DFT results

r2SCAN meta-GGA gives OsSbP [No. 31] a cohesive energy of 4.92 eV/atom.
r²SCAN, from the Fermi surface predicts that ordered HfGa₀.₅Al₀.₅ [No. 109] has a mean plasma frequency of 3.48 eV.